Calculated properties

crystal	space group	case	method	result
(110) intermetallic Sc<sub>5</sub>Pd<sub>4</sub>Au surface	P4/mmm	9.2 Å film	r²SCAN	mean density of states in a window of roughly ±0.2 eV centred on E<sub>F</sub> 0.645 states/eV per atom
MoReS<sub>3</sub>Se	Cm	freestanding sheet, 2 layers	optPBE-vdW	mean density of states in a window of roughly ±0.2 eV centred on E<sub>F</sub> 0.515 states/eV per atom
intermetallic Ag<sub>7</sub>Al	I4/mmm	-	r²SCAN+SOC	mean density of states in a window of roughly ±0.2 eV centred on E<sub>F</sub> 0.261 states/eV per atom
hafnium cobalt silicide HfCoSi<sub>2</sub>	Cmcm	(100) surface, 9.3 Å film	WC	mean density of states in a window of roughly ±0.2 eV centred on E<sub>F</sub> 0.548 states/eV per atom
(10-10) intermetallic Sc<sub>3</sub>IrGa<sub>5</sub> surface	P-62m	5.7 Å film	r²SCAN	mean density of states in a window of roughly ±0.2 eV centred on E<sub>F</sub> 0.941 states/eV per atom
VTi3C3N	R3m	-	MS-B86bl	mean density of states in a window of roughly ±0.2 eV centred on E<sub>F</sub> 0.318 states/eV per atom
(110) L21 GdPd<sub>2</sub>In surface	-	7.1 Å film	PBEsol	mean density of states in a window of roughly ±0.2 eV centred on E<sub>F</sub> 0.757 states/eV per atom; spin polarization ratio near the Fermi energy -20.32 %; maximum local spin moment 6.987 μ_B
(110) intermetallic TaTcIrAl surface	F-43m	13.1 Å film	rev-vdW-DF2	mean density of states in a window of roughly ±0.2 eV centred on E<sub>F</sub> 0.410 states/eV per atom
HfRhCoGa	F-43m	-	r²SCAN	mean density of states in a window of roughly ±0.2 eV centred on E<sub>F</sub> 0.278 states/eV per atom; mean Fermi velocity ⟨v<sub>F</sub>⟩ 5.023 10⁵ m/s; spin polarization ratio near the Fermi energy 91.52 %; maximum local spin moment 1.164 μ_B
barium copper antimonide BaCu<sub>2</sub>Sb<sub>2</sub>	P4/nmm	(100) surface, 4.6 Å film	r²SCAN+SOC	mean density of states in a window of roughly ±0.2 eV centred on E<sub>F</sub> 0.399 states/eV per atom
hafnium carbide Hf<sub>4</sub>C<sub>3</sub>	R-3m	-	PBEsol	mean density of states in a window of roughly ±0.2 eV centred on E<sub>F</sub> 0.347 states/eV per atom
(110) intermetallic TiCoNiZn surface	F-43m	4.1 Å film	r²SCAN+rVV10	mean density of states in a window of roughly ±0.2 eV centred on E<sub>F</sub> 0.672 states/eV per atom
(100) intermetallic Pd<sub>5</sub>Sn surface	C2/m	12.4 Å film	HSEsol	mean density of states in a window of roughly ±0.2 eV centred on E<sub>F</sub> 0.374 states/eV per atom
(001) intermetallic FeCo<sub>4</sub>Ni<sub>4</sub> surface	I4/mmm	6.9 Å film	r²SCAN+rVV10	mean density of states in a window of roughly ±0.2 eV centred on E<sub>F</sub> 1.000 states/eV per atom; spin polarization ratio near the Fermi energy -71.21 %; maximum local spin moment 3.277 μ_B
(100) intermetallic ZrTiSn surface	P4/nmm	9.9 Å film	PBEsol	mean density of states in a window of roughly ±0.2 eV centred on E<sub>F</sub> 1.396 states/eV per atom
titanium selenide Ti<sub>2</sub>Se<sub>3</sub>	R-3c	-	PBEsol	mean density of states in a window of roughly ±0.2 eV centred on E<sub>F</sub> 0.807 states/eV per atom
ruthenium iron iridium silicide RuFeIrSi	F-43m	(110) surface, 4.2 Å film	PBEsol	mean density of states in a window of roughly ±0.2 eV centred on E<sub>F</sub> 0.953 states/eV per atom; spin polarization ratio near the Fermi energy 14.23 %; maximum local spin moment 3.034 μ_B
intermetallic V<sub>8</sub>Sn	I4/mmm	-	N12	mean density of states in a window of roughly ±0.2 eV centred on E<sub>F</sub> 1.266 states/eV per atom
MoRuNi	-	(010) film, about 8 Å thick (on the ordered crystal's own axes)	PBEsol	mean density of states in a window of roughly ±0.2 eV centred on E<sub>F</sub> 1.139 states/eV per atom
(100) intermetallic Pt<sub>2</sub>CuAl surface	I4/mmm	9.9 Å film	r²SCAN	mean density of states in a window of roughly ±0.2 eV centred on E<sub>F</sub> 0.334 states/eV per atom
Pt5In	-	(010) film, about 12 Å thick, with Ni for the outermost Pt	PBEsol	mean density of states in a window of roughly ±0.2 eV centred on E<sub>F</sub> 1.200 states/eV per atom; spin polarization ratio near the Fermi energy -44.06 %; maximum local spin moment 0.586 μ_B
(11-20) intermetallic BaYPd<sub>2</sub>Ga<sub>2</sub> surface	P-3m1	6.8 Å film	r²SCAN+SOC	mean density of states in a window of roughly ±0.2 eV centred on E<sub>F</sub> 0.874 states/eV per atom
intermetallic CrRh<sub>2</sub>	Cmcm	-	PBEsol	mean density of states in a window of roughly ±0.2 eV centred on E<sub>F</sub> 0.879 states/eV per atom
Sc2ZrAl5	I4/mmm	(100) surface, 4.1 Å film	mBEEF	mean density of states in a window of roughly ±0.2 eV centred on E<sub>F</sub> 0.693 states/eV per atom